Calculated properties

Within DD-PBE0 on HSE06 geometries, substitutional Fe in diamond (C) (charge +1, spin 1/2, about D2d symmetry, nucleus: C with 3 C at 1.51 Å and 1 Fe at 1.75 Å, 1.75 Å from the atom with the most spin, mean of 4 alike) is found to have an isotropic ¹³C hyperfine coupling a of -21.3 MHz, an axial ¹³C hyperfine coupling b (A∥ = a + 2b) of -2.55 MHz and a net spin on the atom (in its Voronoi cell) of -0.040 electrons.

Ag on Si's site in 3C-SiC [F-43m] (3C polytype, charge +1, spin 1, about C3v symmetry, nucleus: C with 4 Si at 1.89 Å, 2.92 Å from the atom with the most spin, mean of 3 alike) was studied in r²SCAN on HSE06 geometries (remark: in a test radical the isotropic part was over 25% off the all-electron value), where its isotropic ¹³C hyperfine coupling a equals 5.18 MHz and its axial ¹³C hyperfine coupling b (A∥ = a + 2b) equals 1.70 MHz.

Within PBEsol on HSE06 geometries, the complex formed by substitutional Ti on the Hf site and substitutional C on the O site in HfZrO4 [No. 7] (polar orthorhombic phase, Hf and Zr in alternate (001) planes, charge -1, spin 1/2, on the O site with 2 Hf and 1 Zr at a mean 2.11 Å, about C1 symmetry, nucleus: C with 1 Ti at 1.90 Å, 1 Hf at 2.25 Å and 1 Zr at 2.27 Å, part of the defect and with the most spin) (remark: this charge is never the stable one) is found to have an isotropic ¹³C hyperfine coupling a of 31.0 MHz, an axial ¹³C hyperfine coupling b (A∥ = a + 2b) of 46.9 MHz and a net spin on the atom (in its Voronoi cell) of 0.599 electrons.

Within PBEsol on HSE06 geometries, the complex formed by substitutional C on the Al site and substitutional C on the Al site in corundum (Al2O3) (charge +3, spin 1/2, about C1 symmetry, nucleus: C with 3 O at 1.26 to 1.31 Å, part of the defect, 2.83 Å from the atom with the most spin) is found to have an isotropic ¹³C hyperfine coupling a of -0.32 MHz, an axial ¹³C hyperfine coupling b (A∥ = a + 2b) of 0.57 MHz and a net spin on the atom (in its Voronoi cell) of 0.000 electrons.

The complex formed by a missing B atom and substitutional C on the N site in zinc-blende BN (charge 0, spin 1, about C3v symmetry, nucleus: C with 3 B at 1.56 Å, part of the defect, 2.78 Å from the atom with the most spin) was studied in r²SCAN on HSE06 geometries (remark: in a test radical the isotropic part was over 25% off the all-electron value), where its isotropic ¹³C hyperfine coupling a equals -7.09 MHz and its axial ¹³C hyperfine coupling b (A∥ = a + 2b) equals -4.45 MHz.